Calculated properties

Q: What does r²SCAN give for Mg on Si's site next to a vacancy of O in alpha-quartz SiO2 (P3221) (in its lowest form at each charge) (remark: not checked against measurements)?
A: The lowest principal elastic dipole moment at charge 0 (positive sign: defect expands the lattice) is -5.8 eV, the intermediate eigenvalue of the elastic dipole tensor in charge state 0 (positive for lattice expansion) is 3.4 eV and the largest principal value of the elastic dipole tensor in charge state 0 (positive for lattice expansion) is 8.3 eV.

Q: What does HSE06 give for the complex formed by a B-for-Al substitution and a N-site vacancy in w-aluminum nitride (ground-state configuration in each charge state) (remark: not checked against measurements)?
A: The algebraically smallest eigenvalue of P$_{ij}$, the elastic dipole tensor, in the +1 charge state with E$_{F}$ at the valence-band edge (positive if the crystal expands) is -19.6 eV, the middle of the three eigenvalues of the elastic dipole P, charge state q = +1, Fermi level pinned at the VBM, P > 0 for expansion is -12.7 eV and the largest principal value of the elastic dipole tensor in charge state +1 with the Fermi level at the VBM (positive for lattice expansion) is -2.0 eV.

Task: estimate the HSE06 result for Cr on Hf's site in HfZrO4 (Pc) (an ordered alloy, in its lowest form at each charge) (remark: the supercell may bias an open shell's anisotropy; not checked against measurements).
Answer: algebraically smallest eigenvalue of P$_{ij}$, the elastic dipole tensor, in the -2 charge state with E$_{F}$ at the valence-band edge (positive if the crystal expands) -0.2 eV, middle of the three eigenvalues of the elastic dipole P, charge state q = -2, Fermi level pinned at the VBM, P > 0 for expansion 3.9 eV and largest principal value of the elastic dipole tensor in charge state -2 with the Fermi level at the VBM (positive for lattice expansion) 9.7 eV

Q: What does r²SCAN give for an interstitial C atom in molybdenum (Im-3m) (ground-state configuration along the migration path) (remark: the same calculation in PBEsol missed its lab check)?
A: The lowest eigenvalue of the elastic dipole tensor (positive for lattice expansion) is 8.4 eV, the P$_{2}$, elastic dipole tensor eigenvalue with P$_{1}$ ≤ P$_{2}$ ≤ P$_{3}$ (positive for expansion) is 8.4 eV and the largest eigenvalue of the defect force-dipole tensor (positive when the defect expands the lattice) is 26.7 eV.

Task: estimate the HSE06 result for a F-for-C substitution in 3C-silicon carbide (F-43m) (ground-state configuration in each charge state) (remark: not checked against measurements).
Answer: algebraically smallest eigenvalue of P$_{ij}$, the elastic dipole tensor, in the +3 charge state with E$_{F}$ at the valence-band edge (positive if the crystal expands) 4.6 eV, middle of the three eigenvalues of the elastic dipole P, charge state q = +3, Fermi level pinned at the VBM, P > 0 for expansion 7.6 eV and largest principal value of the elastic dipole tensor in charge state +3 with the Fermi level at the VBM (positive for lattice expansion) 7.6 eV

Q: What does r²SCAN give for Co on In's site in bixbyite In2O3 (Ia-3) (in its lowest form at each charge) (remark: the supercell may bias an open shell's anisotropy; not checked against measurements)?
A: The lowest principal elastic dipole moment at charge 0 (positive sign: defect expands the lattice) is -8.7 eV, the intermediate eigenvalue of the elastic dipole tensor in charge state 0 (positive for lattice expansion) is -8.1 eV and the largest principal value of the elastic dipole tensor in charge state 0 (positive for lattice expansion) is -7.6 eV.

Task: estimate the DD-r2SCAN result for N on O's site next to a vacancy of O in hexagonal La2O3 (P-3m1) (in its lowest form at each charge) (remark: not checked against measurements).
Answer: algebraically smallest eigenvalue of P$_{ij}$, the elastic dipole tensor, in the +1 charge state with E$_{F}$ at the valence-band edge (positive if the crystal expands) 0.1 eV, middle of the three eigenvalues of the elastic dipole P, charge state q = +1, Fermi level pinned at the VBM, P > 0 for expansion 1.9 eV and largest principal value of the elastic dipole tensor in charge state +1 with the Fermi level at the VBM (positive for lattice expansion) 4.1 eV

Q: What does DD-r2SCAN give for the complex formed by a Ga-for-Si substitution and a P-for-Ge substitution in zincblende Si$_{0.5}$Ge$_{0.5}$ (chemically ordered alloy, most stable configuration at every charge state) (remark: not checked against measurements)?
A: The lowest principal elastic dipole moment at charge 0 (positive sign: defect expands the lattice) is -1.5 eV, the intermediate eigenvalue of the elastic dipole tensor in charge state 0 (positive for lattice expansion) is -1.5 eV and the largest principal value of the elastic dipole tensor in charge state 0 (positive for lattice expansion) is -1.2 eV.

Task: estimate the r²SCAN result for the complex formed by a C-for-O substitution and an interstitial H atom in monoclinic gallium oxide (ground-state configuration in each charge state) (remark: not checked against measurements).
Answer: algebraically smallest eigenvalue of P$_{ij}$, the elastic dipole tensor, in the -1 charge state with E$_{F}$ at the valence-band edge (positive if the crystal expands) 8.7 eV, middle of the three eigenvalues of the elastic dipole P, charge state q = -1, Fermi level pinned at the VBM, P > 0 for expansion 9.3 eV and largest principal value of the elastic dipole tensor in charge state -1 with the Fermi level at the VBM (positive for lattice expansion) 11.2 eV

Task: estimate the HSE06 result for the complex formed by a W-for-In substitution and a Zn-on-Ga antisite in IGZO (P2/m) (cation-ordered structure, lowest-energy configuration for each charge state) (remark: the supercell may bias an open shell's anisotropy; not checked against measurements).
Answer: lowest principal elastic dipole moment at charge 0 (positive sign: defect expands the lattice) -0.7 eV, intermediate eigenvalue of the elastic dipole tensor in charge state 0 (positive for lattice expansion) 0.6 eV and largest principal value of the elastic dipole tensor in charge state 0 (positive for lattice expansion) 1.6 eV

Q: What does r²SCAN give for the complex formed by a Sn-site vacancy and an interstitial H atom in rutile tin dioxide (P4$_{2}$/mnm) (ground-state configuration in each charge state) (remark: not checked against measurements)?
A: The algebraically smallest eigenvalue of P$_{ij}$, the elastic dipole tensor, in the -3 charge state with E$_{F}$ at the valence-band edge (positive if the crystal expands) is 5.0 eV, the middle of the three eigenvalues of the elastic dipole P, charge state q = -3, Fermi level pinned at the VBM, P > 0 for expansion is 10.0 eV and the largest principal value of the elastic dipole tensor in charge state -3 with the Fermi level at the VBM (positive for lattice expansion) is 11.7 eV.

Task: estimate the DD-r2SCAN result for substitutional Os in carbon (Fd-3m) (ground-state configuration in each charge state).
Answer: algebraically smallest eigenvalue of P$_{ij}$, the elastic dipole tensor, in the +1 charge state with E$_{F}$ at the valence-band edge (positive if the crystal expands) 38.5 eV, middle of the three eigenvalues of the elastic dipole P, charge state q = +1, Fermi level pinned at the VBM, P > 0 for expansion 38.5 eV and largest principal value of the elastic dipole tensor in charge state +1 with the Fermi level at the VBM (positive for lattice expansion) 45.1 eV

Q: What does HSE06 give for an interstitial Ni atom in polar orthorhombic hafnium oxide (Pca2$_{1}$) (ground-state configuration along the migration path) (remark: not checked against measurements)?
A: The lowest principal elastic dipole moment at charge 0 (positive sign: defect expands the lattice) is 6.9 eV, the intermediate eigenvalue of the elastic dipole tensor in charge state 0 (positive for lattice expansion) is 11.4 eV and the largest principal value of the elastic dipole tensor in charge state 0 (positive for lattice expansion) is 13.4 eV.

Q: What does HSE06 give for Al on Y's site next to interstitial H in cubic Y2O3 (Ia-3) (in its lowest form at each charge) (remark: the pair may not be bound; not checked against measurements)?
A: The algebraically smallest eigenvalue of P$_{ij}$, the elastic dipole tensor, in the -1 charge state with E$_{F}$ at the valence-band edge (positive if the crystal expands) is -14.2 eV, the middle of the three eigenvalues of the elastic dipole P, charge state q = -1, Fermi level pinned at the VBM, P > 0 for expansion is -10.3 eV and the largest principal value of the elastic dipole tensor in charge state -1 with the Fermi level at the VBM (positive for lattice expansion) is -8.0 eV.

Q: What does r²SCAN give for a F-for-O substitution in argutite (germanium dioxide) (ground-state configuration in each charge state) (remark: not checked against measurements)?
A: The algebraically smallest eigenvalue of P$_{ij}$, the elastic dipole tensor, in the +1 charge state with E$_{F}$ at the valence-band edge (positive if the crystal expands) is -4.2 eV, the middle of the three eigenvalues of the elastic dipole P, charge state q = +1, Fermi level pinned at the VBM, P > 0 for expansion is 2.8 eV and the largest principal value of the elastic dipole tensor in charge state +1 with the Fermi level at the VBM (positive for lattice expansion) is 9.4 eV.

Q: What does GGA-PBEsol give for an interstitial K atom in monoclinic zirconia (P2$_{1}$/c) (ground-state configuration along the migration path) (remark: a rival form or path lies close; not checked against measurements)?
A: The algebraically smallest eigenvalue of P$_{ij}$, the elastic dipole tensor, in the +1 charge state with E$_{F}$ at the valence-band edge (positive if the crystal expands) is 9.3 eV, the middle of the three eigenvalues of the elastic dipole P, charge state q = +1, Fermi level pinned at the VBM, P > 0 for expansion is 19.4 eV and the largest principal value of the elastic dipole tensor in charge state +1 with the Fermi level at the VBM (positive for lattice expansion) is 19.9 eV.

Q: What does DD-r2SCAN give for the complex formed by a Mg-site vacancy and a Mg-site vacancy in periclase (magnesium oxide) (ground-state configuration in each charge state) (remark: the pair may not be bound; the supercell may bias an open shell's anisotropy; not checked against measurements)?
A: The algebraically smallest eigenvalue of P$_{ij}$, the elastic dipole tensor, in the -3 charge state with E$_{F}$ at the valence-band edge (positive if the crystal expands) is 9.5 eV, the middle of the three eigenvalues of the elastic dipole P, charge state q = -3, Fermi level pinned at the VBM, P > 0 for expansion is 12.5 eV and the largest principal value of the elastic dipole tensor in charge state -3 with the Fermi level at the VBM (positive for lattice expansion) is 13.5 eV.

Task: estimate the GGA-PBEsol result for the complex formed by a Ga-for-Co substitution and a Co-site vacancy in fluorite-type cobalt disilicide (ground-state configuration along the migration path) (remark: not checked against measurements).
Answer: lowest eigenvalue of the elastic dipole tensor (positive for lattice expansion) 4.6 eV, P$_{2}$, elastic dipole tensor eigenvalue with P$_{1}$ ≤ P$_{2}$ ≤ P$_{3}$ (positive for expansion) 7.1 eV and largest eigenvalue of the defect force-dipole tensor (positive when the defect expands the lattice) 7.5 eV

Q: What does RPBE give for an interstitial C atom in tungsten (Im-3m) (ground-state configuration along the migration path) (remark: the same calculation in PBEsol missed its lab check)?
A: The lowest eigenvalue of the elastic dipole tensor (positive for lattice expansion) is 9.1 eV, the P$_{2}$, elastic dipole tensor eigenvalue with P$_{1}$ ≤ P$_{2}$ ≤ P$_{3}$ (positive for expansion) is 9.1 eV and the largest eigenvalue of the defect force-dipole tensor (positive when the defect expands the lattice) is 28.0 eV.

Q: What does HSE06 give for the complex formed by a Si-for-Zn substitution and a Zn-site vacancy in wurtzite zinc oxide (ground-state configuration in each charge state) (remark: not checked against measurements)?
A: The algebraically smallest eigenvalue of P$_{ij}$, the elastic dipole tensor, in the +1 charge state with E$_{F}$ at the valence-band edge (positive if the crystal expands) is -1.2 eV, the middle of the three eigenvalues of the elastic dipole P, charge state q = +1, Fermi level pinned at the VBM, P > 0 for expansion is -0.5 eV and the largest principal value of the elastic dipole tensor in charge state +1 with the Fermi level at the VBM (positive for lattice expansion) is 3.2 eV.

Task: estimate the DD-r2SCAN result for the complex formed by an O-for-N substitution and a N-site vacancy in beta-silicon nitride (ground-state configuration in each charge state) (remark: the supercell may bias an open shell's anisotropy; not checked against measurements).
Answer: algebraically smallest eigenvalue of P$_{ij}$, the elastic dipole tensor, in the -1 charge state with E$_{F}$ at the valence-band edge (positive if the crystal expands) -11.2 eV, middle of the three eigenvalues of the elastic dipole P, charge state q = -1, Fermi level pinned at the VBM, P > 0 for expansion 1.6 eV and largest principal value of the elastic dipole tensor in charge state -1 with the Fermi level at the VBM (positive for lattice expansion) 12.3 eV

Task: estimate the r²SCAN result for a Ta-for-Mo substitution in alpha-molybdenum disilicide (remark: not checked against measurements).
Answer: lowest eigenvalue of the elastic dipole tensor (positive for lattice expansion) 2.6 eV, P$_{2}$, elastic dipole tensor eigenvalue with P$_{1}$ ≤ P$_{2}$ ≤ P$_{3}$ (positive for expansion) 2.6 eV and largest eigenvalue of the defect force-dipole tensor (positive when the defect expands the lattice) 7.5 eV

Q: What does DD-r2SCAN give for a Cr-for-Ga substitution in hexagonal gallium nitride (ground-state configuration in each charge state) (remark: not checked against measurements)?
A: The algebraically smallest eigenvalue of P$_{ij}$, the elastic dipole tensor, in the -1 charge state with E$_{F}$ at the valence-band edge (positive if the crystal expands) is 5.2 eV, the middle of the three eigenvalues of the elastic dipole P, charge state q = -1, Fermi level pinned at the VBM, P > 0 for expansion is 6.2 eV and the largest principal value of the elastic dipole tensor in charge state -1 with the Fermi level at the VBM (positive for lattice expansion) is 6.2 eV.

Q: What does DD-r2SCAN give for Co on Si's site in diamond cubic Si (Fd-3m) (in its lowest form at each charge)?
A: The lowest principal elastic dipole moment at charge 0 (positive sign: defect expands the lattice) is -5.9 eV, the intermediate eigenvalue of the elastic dipole tensor in charge state 0 (positive for lattice expansion) is -5.9 eV and the largest principal value of the elastic dipole tensor in charge state 0 (positive for lattice expansion) is 2.3 eV.

Task: estimate the DD-r2SCAN result for an interstitial H atom in cubic boron arsenide (F-43m) (ground-state configuration in each charge state) (remark: not checked against measurements).
Answer: lowest principal elastic dipole moment at charge 0 (positive sign: defect expands the lattice) 2.9 eV, intermediate eigenvalue of the elastic dipole tensor in charge state 0 (positive for lattice expansion) 2.9 eV and largest principal value of the elastic dipole tensor in charge state 0 (positive for lattice expansion) 17.6 eV

Task: estimate the r²SCAN result for F on O's site next to a vacancy of Al in θ-Al2O3 (C2/m) (in its lowest form at each charge) (remark: the supercell may bias an open shell's anisotropy; not checked against measurements).
Answer: algebraically smallest eigenvalue of P$_{ij}$, the elastic dipole tensor, in the -1 charge state with E$_{F}$ at the valence-band edge (positive if the crystal expands) -14.6 eV, middle of the three eigenvalues of the elastic dipole P, charge state q = -1, Fermi level pinned at the VBM, P > 0 for expansion -4.2 eV and largest principal value of the elastic dipole tensor in charge state -1 with the Fermi level at the VBM (positive for lattice expansion) 5.5 eV

Task: estimate the GGA-PBEsol result for substitutional S in alpha-cobalt (remark: the same calculation in RPBE missed its lab check).
Answer: lowest eigenvalue of the elastic dipole tensor (positive for lattice expansion) 0.5 eV, P$_{2}$, elastic dipole tensor eigenvalue with P$_{1}$ ≤ P$_{2}$ ≤ P$_{3}$ (positive for expansion) 0.9 eV and largest eigenvalue of the defect force-dipole tensor (positive when the defect expands the lattice) 0.9 eV

Task: estimate the r²SCAN result for an interstitial Ru atom in zincblende boron nitride (ground-state configuration along the migration path) (remark: not checked against measurements).
Answer: algebraically smallest eigenvalue of P$_{ij}$, the elastic dipole tensor, in the +2 charge state with E$_{F}$ at the valence-band edge (positive if the crystal expands) 39.1 eV, middle of the three eigenvalues of the elastic dipole P, charge state q = +2, Fermi level pinned at the VBM, P > 0 for expansion 51.9 eV and largest principal value of the elastic dipole tensor in charge state +2 with the Fermi level at the VBM (positive for lattice expansion) 76.8 eV